DFT results

Within PET-OMat-S (machine-learned potential), CsRbH2Br2Cl2 (space group C2) is found to have a formation energy of -1.31 eV/atom.
Within HSE06, Ca₄Ga₂Al (space group #166) is found to have a density of states within about 0.2 eV of the Fermi level of 0.344 states/eV per atom.
Within vdW-DF3-opt1, YAgAl (space group #189) is found to have a density of states within about 0.4 eV of the Fermi level of 0.604 states/eV per atom.
A neutral interstitial hydrogen atom in Pt₇Cu₅ (space group #25) (supercell of 36 atoms) was studied in MGGAC, where its density of states within about 0.4 eV of the Fermi level equals 0.621 states/eV per atom.
Pd₄Al₇Co (space group #38) (intermediate pair) was studied in GGA-PBEsol, where its density of states within about 0.4 eV of the Fermi level equals 0.549 states/eV per atom, its spin polarisation near the Fermi level equals -27.58 %, its net spin moment of the cell equals 1.918 μB and its largest spin moment on one atom equals 1.241 μB.
Within optB86b-vdW, a neutral P vacancy (site 2 of 6) in GaAl6P6As (space group R3m) (42-atom cell, from the pure elements) (remark: doubtful: it includes the strain energy of another functional's geometry) is found to have a formation energy of 3.50 eV.
Within MACE-MPA-0 (machine-learned potential), Mg₄Au₅Al (space group #123) is found to have a bulk modulus of 81 GPa.
A neutral Mg vacancy in CaMg4Ag2 (space group P42/mnm) (28-atom cell, from the pure elements) was studied in GGA-PBEsol, where its formation energy equals 1.23 eV.
Zr₂Nb (100) (space group #129) (film thickness 8.3 Å) was studied in HSE06, where its density of states within about 0.2 eV of the Fermi level equals 0.937 states/eV per atom.
Within r²SCAN, a bromine atom occupying a chlorine lattice site (next to 1 Au) in Cs₂AgAuCl₆ (space group #139) (site fraction 1/18) is found to have a lattice constant a of 7.312 Å, a lattice constant c of 11.18 Å, a mean distance from the doped site to its nearest neighbour of 2.471 Å and a change in volume per atom of 0.997 %.
Within HSE06, the (110) surface of Fe3Co2Ni3 (space group P4mm) (6.9 Å film) is found to have a calculated band gap of 0.00 eV.
Within WC, SnSi₂Ge₃ (space group #36) (remark: doubtful: it includes the strain energy of another functional's geometry) is found to have a formation energy of 0.07 eV/atom.
A boron atom occupying a germanium lattice site (site 1 of 3) in triclinic CaGe₂O₅ (site fraction 1/8) was studied in Hartree-Fock (remark: doubtful), where its calculated widest gap near the Fermi level equals 12.55 eV.
Cs₂KIrF₆ (110) (space group #225) (film thickness 12.8 Å) was studied in HSE06, where its ionization energy equals 4.99 eV.
A lithium atom occupying a copper lattice site in stannite-type CZTSe (site fraction 1/10) was studied in r²SCAN, where its substitution energy equals -1.84 eV.
A lead atom occupying a gallium lattice site (site 2 of 2) in In₃Ga₂P₄As (space group #8) (site fraction 1/6) was studied in BEEF-vdW (remark: doubtful: it includes the strain energy of another functional's geometry), where its substitution energy equals 1.57 eV.